Simulation summary

PBEsol on rescaled r²SCAN geometries run on VSi2 in P6222, free-standing 0.82 nm diameter [0001] nanowire, 27 atoms per repeat, as V9Si18 (remark: another spin state competes) finished: highest atom-resolved magnetic moment = 1.00 μB, lowest signed atom-resolved magnetic moment (positive along the largest moment) = -0.67 μB, sum of local magnetic moments per 27-atom cell = 1.09 μB
r²SCAN+rVV10 run on pristine Ru(0001) slab, band of the C-H stretch of CH3 bonded to Ru and Si (the lower in wavenumber of 2 such; 2 modes per cell) at the reacting site before the step SiMe3* → SiMe2* + Me* (earlier: SiMe3(NMe2) dissociates at its bond to NMe2), in-plane cell area of 1.0 nm² (remark: such values missed their lab check in r2SCAN+rVV10) finished: intensity-weighted average harmonic wavenumber = 2607 1/cm, fundamental frequency in the Morse oscillator model = 2453 1/cm, harmonic wavenumber with deuterium substituted for hydrogen = 1905 1/cm
LDA run on layered hexagonal phase of GaN containing zinc at 8.33% and silicon at 8.33% of the cation sites, constrained to stay flat, epitaxially strained to the (0001) plane of the wurtzite phase at 0% biaxial strain, single Ga40Zn4Si4N48 SQS (remark: not checked against measurements) finished: total energy difference with respect to the wurtzite-phase film = 547.5 meV per formula unit
r²SCAN+rVV10 run on H-terminated Si(111) (one H per surface Si atom), etch step (*Si)GeF3 → *SiF + GeF2(g) (GeF2 leaving), simulation cell of 1.15 nm² finished: Si-F distance at the transition state (a bond that the reaction forms) = 2.10 Å, scissile Ge–F bond length in the transition structure = 1.91 Å, scissile Ge–Si bond length in the transition structure = 2.58 Å
rev-vdW-DF2 run on pristine (111) facet of Ni, ordered monolayer of the thiol C6H6S (R-SH → RS* + ½ H2, R = phenyl), 1-molecule cell, 3.21 molecules/nm² (remark: this kind of calculation missed its lab check; such changes were mostly too negative; a ring has leant over, and binds through its carbons) finished: work function shift relative to the uncoated surface = -1.58 eV
r2SCAN run on amorphous In-Zn oxide (In:Zn = 1:3), O atom (bonded to 2 In and 2 Zn at 1.98 to 2.22 Å), defect-free, quenched sample 5 (remark: such values missed their lab check; a learned potential made the glass) finished: C_Q(¹⁷O) = -1.72 MHz, electric-field-gradient (EFG) asymmetry η = 0.54
transition-state theory on rev-vdW-DF2//r²SCAN+rVV10 run on hydroxylated rutile SnO2(110), with 4.7 terminal OH and 4.7 bridging OH per nm², etch step *Sn + *OH + HCl(g) + H2O(g) → *Sn-Cl + H2O(g) + H2O(g) (HCl turning OH into H2O, with H2O as the proton's relay), simulation cell of 1.29 nm² (remark: not checked against measurements; a barrierless path may exist; may be too low, as electrons may enter the slab's coarsely sampled conduction band; sensitive to the slab's thickness; the products lie above the transition state) finished: log10(k/s⁻¹) at 25 °C, from an intermediate = 2.4, log10(k/s⁻¹) at 250 °C, from an intermediate = 6.7, log10(k/s⁻¹) at 600 °C, from an intermediate = 9.0
r2SCAN run on WC in P-6m2, migration of the N interstitial, N on the C site with that atom kicked out in the ground state, at the highest saddle point for 3D diffusion, where N has 1 C and 1 W neighbors (remark: rough, from a coarse k-mesh) finished: relaxation volume = 9.1 Å3
transition-state theory on HSE06-D3(BJ)//r²SCAN+rVV10 run on clean GaAs(001)-β2(2×4), reaction CCl4(g) → CCl3* + Cl* (dissociative adsorption; CCl3 goes to the As atom and Cl to the Ga atom) at a threefold atom at the trench's edge and the dimer atom that it bears (bare Ga and bare As), 2.55 nm² cell (remark: r2SCAN+rVV10 missed its lab check on barriers; a carrier lies partly on the slab's underside; a spin crossing wasn't calculated; a structure isn't fully relaxed; its electronic state is in doubt; the path was followed in a higher electronic state) finished: log10 r (r in s⁻¹ per free site), from the gas phase at 1 Torr and 400 °C = 2.3, log10 r (r in s⁻¹ per free site), from the gas phase at 1 Torr and 550 °C = 2.4, log10 r (r in s⁻¹ per free site), from the gas phase at 1 Torr and 700 °C = 2.5, log₁₀ of the first-order rate constant for reaction from the adsorbed state, in s⁻¹, at 400 °C = 8.3, log₁₀ of the first-order rate constant for reaction from the adsorbed state, in s⁻¹, at 550 °C = 9.0, log₁₀ of the first-order rate constant for reaction from the adsorbed state, in s⁻¹, at 700 °C = 9.6
rev-vdW-DF2 run on Ir in place of one Al atom in the top plane of the Al/Co-terminated CoAl(110) surface (remark: this method missed its lab check on pure metals) finished: formation energy of substitutional Ir on the Al site (referenced to the elemental solids) = 1.72 eV, segregation energy E_seg with respect to the same type of site at a depth of 4.1 Å (negative if this site is favoured) = -0.57 eV
HSE06 run on diamond (C), interstitial C complexed with a substitutional Mg dopant, most stable geometry for each charge state finished: change in defect formation energy at -1.5% volumetric strain under hydrostatic deformation, charge state -2, Fermi level at the VBM = 870 meV, change in defect formation energy at +1.5% volumetric strain under hydrostatic deformation, charge state -2, Fermi level at the VBM = -854 meV, formation energy relative to the unstrained crystal at -2% biaxial strain in the (001) plane, most stable orientation, defect charge -2, Fermi energy at the valence band edge = 781 meV, formation energy relative to the unstrained crystal at +2% biaxial strain in the (001) plane, most stable orientation, defect charge -2, Fermi energy at the valence band edge = -2980 meV, change in defect formation energy at -1% strain under uniaxial stress along [110] for charge state -2, most favorable orientation, Fermi level at the VBM = 108 meV, change in defect formation energy at +1% strain under uniaxial stress along [110] for charge state -2, most favorable orientation, Fermi level at the VBM = -799 meV
G0W0@ωB97X-D3(BJ)//ωB97X-D3(BJ) run on gaseous HfCp2Cl, name: chlorobis(cyclopentadienyl)hafnium (remark: not checked against measurements) finished: binding energy of occupied level 1 counted down from the HOMO, degenerate levels counted once = 5.8 eV, binding energy of occupied level 2 counted down from the HOMO, degenerate levels counted once = 8.7 eV, binding energy of occupied level 3 counted down from the HOMO, degenerate levels counted once = 9.2 eV, binding energy of occupied level 4 counted down from the HOMO, degenerate levels counted once = 9.5 eV, binding energy of occupied level 5 counted down from the HOMO, degenerate levels counted once = 9.6 eV, binding energy of occupied level 6 counted down from the HOMO, degenerate levels counted once = 10.8 eV
rev-vdW-DF2 run on TiCl4/Al3Ti(110) (Al termination, CH3 precoverage 7.1 nm⁻²), in-plane cell area 1.4 nm² (remark: the layer has a lower arrangement that the search missed; the layer is metastable) finished: work function change upon adsorption, ΔΦ = 0.24 eV, wavenumber of the stiffest harmonic adsorbate mode = 483 1/cm
DD-RSH-CAM run on Al4Sb3As in P-43m, Al-site Ir, ordered alloy (remark: spin-orbit coupling matters here, and is left out; less sure for a partly filled d or f shell; a lower state may be missing) finished: donor level (+1/0) above E_v = 0.40 eV, donor level (+1/0) below E_c = 1.08 eV, acceptor level (0/−1) above E_v = 1.08 eV, acceptor level (0/−1) below E_c = 0.39 eV
LAK on r²SCAN geometries run on F-43m BP containing 6.7×10²⁰ cm⁻³ of Si_P defects (1.56% of P sites), neutral dopants on a regular lattice, r2SCAN cell of the dopant-free crystal, SOC off (remark: not checked against measurements) finished: hole–dopant coupling strength (RMS matrix element × cell volume, Δk = 0.60 Å⁻¹, 0.33 eV from the VBM) = 30 eV Å³
HSE06 run on wurtzite GaN in P63mc, Mn on Ga's site next to interstitial F, charge 0, spin 3/2, about Cs symmetry, nucleus: N with 3 Ga at 1.93 to 2.05 Å and 1 Mn at 1.97 Å, 1.97 Å from the atom with the most spin, mean of 2 alike finished: smallest-magnitude principal value of the ¹⁴N hyperfine tensor = 0.15 MHz, ¹⁴N A-tensor eigenvalue of intermediate magnitude = 1.39 MHz, largest-magnitude principal value of the ¹⁴N hyperfine tensor = -8.56 MHz, core-polarization contribution to the ¹⁴N isotropic hyperfine coupling constant = 2.92 MHz